- BaLaNO (Pmc21), neutral missing O atom, 32-atom cell, μi = μi(pure element): PBEsol+D3(BJ) (remark: doubtful: it includes the strain energy of another functional's geometry) ΔEf 6.13 eV
- InGaMgO4 (indium gallium magnesium oxide) (R3m), neutral H interstitial, 28-atom cell, μi = μi(pure element): DFT-r2SCAN ΔEf 1.87 eV
- HfTiN2 (R-3m), neutral Hf vacancy, 28-atom cell, from the pure elements: r2SCAN+SOC ΔEf 1.72 eV
- Y2Ni2Te (yttrium nickel telluride) (P-6m2), neutral native Ni interstitial, 35-atom cell, μi = μi(pure element): PET-OMat-S (machine-learned potential) ΔEf 0.50 eV
- Ga2AlPSb2 (P1), neutral Al on the Ga site (site 2 of 4), 36-atom cell, μi = μi(pure element): DFT-HSE06 (remark: doubtful: it includes the strain energy of another functional's geometry) ΔEf -0.25 eV
- ordered GaP0.25As0.25Sb0.5 (Amm2), neutral native Ga interstitial, 32-atom cell, μi = μi(pure element): DFT-r2SCAN ΔEf 2.27 eV
- HfTaS2Se2 (P3m1), neutral S on the Se site (next to 3 Hf), 24-atom cell, μi = μi(pure element): optB88-vdW (remark: doubtful: it includes the strain energy of another functional's geometry) ΔEf -0.72 eV
- La-Ir compound La7Ir3 (P63mc), neutral H interstitial, in the lanthanum-rich limit, using a cell of 40 atoms: DFT-PBEsol ΔEf -0.85 eV
- CuMnTe2 (copper manganese telluride) (P-4m2), neutral Cu on the Mn site, 32-atom cell, μi = μi(pure element): DFT-r2SCAN ΔEf 1.23 eV
- Fe-Pt-Pd-Ni compound Fe2PtPdNi8 (P4/mmm), neutral Ni on the Pt site, 48-atom cell, μi = μi(pure element): DFT-PBEsol ΔEf 0.01 eV
- MgCuPI (Pmm2), neutral P on the Cu site, 32-atom cell, μi = μi(pure element): DFT (LDA) (remark: doubtful: it includes the strain energy of another functional's geometry) ΔEf -0.60 eV
- Ti-Ta-Nb-Ir compound TiTaNbIr (F-43m), neutral missing Ta atom, 32-atom cell, μi = μi(pure element): SevenNet-0 (machine-learned potential) ΔEf 0.42 eV
- Co-Ni-Ga compound Co5Ni2Ga (Amm2), neutral Ni on the Co site (site 1 of 3), 32-atom cell, μi = μi(pure element): DFT-r2SCAN ΔEf 0.00 eV
- Cu5Ge (copper germanide) (C2/m), neutral missing Cu atom (site 1 of 3), in the copper-rich limit, using a cell of 36 atoms: BEEF-vdW (remark: doubtful: it includes the strain energy of another functional's geometry) ΔEf 0.55 eV
- Ag-Al compound Ag5Al7 (P2/m), neutral missing Ag atom (next to 6 Ag and 6 Al), in the aluminum-rich limit, using a cell of 24 atoms: LAK (remark: doubtful: it includes the strain energy of another functional's geometry) ΔEf 0.49 eV
- ordered SrMg0.5Zn0.5Bi2 (C2), neutral missing Mg atom, 32-atom cell, μi = μi(pure element): DFT-r2SCAN ΔEf 1.27 eV
- Ba-Ag-Ga compound Ba6Ag5Ga (C2/m), neutral missing Ba atom (14-fold site), 24-atom cell, μi = μi(pure element): DFT-HSE06 (remark: doubtful: it includes the strain energy of another functional's geometry) ΔEf 0.79 eV
- Mg-Cu compound MgCu5 (P6/mmm), neutral missing Mg atom, in the copper-rich limit, using a cell of 36 atoms: DFT (LDA) (remark: doubtful: it includes the strain energy of another functional's geometry) ΔEf 3.25 eV
- LiB6C (Amm2), neutral missing B atom (site 2 of 5), 64-atom cell, μi = μi(pure element): MS-B86bl (remark: doubtful: it includes the strain energy of another functional's geometry) ΔEf 5.39 eV
- In6GaTe4Se3 (Cm), neutral missing In atom (site 3 of 6), 42-atom cell, μi = μi(pure element): DFT-PBEsol ΔEf 0.14 eV
- MgZr3O (magnesium zirconium oxide) (Pm-3m), neutral missing Mg atom, 35-atom cell, μi = μi(pure element): BEEF-vdW ΔEf 2.50 eV
- Mo-Cr compound Mo4Cr5 (I4/mmm), neutral missing Cr atom (8-fold site), in the molybdenum-rich limit, using a cell of 27 atoms: DFT (LDA) (remark: doubtful: it includes the strain energy of another functional's geometry) ΔEf 3.21 eV
- Ca-La-Co compound CaLaCo4 (F-43m), neutral Ca on the Co site, 24-atom cell, μi = μi(pure element): r2SCAN+rVV10 ΔEf 1.90 eV
- La6AsP2Se3 (C2/m), neutral native As interstitial, 36-atom cell, μi = μi(pure element): MACE-MPA-0 (machine-learned potential) ΔEf 2.12 eV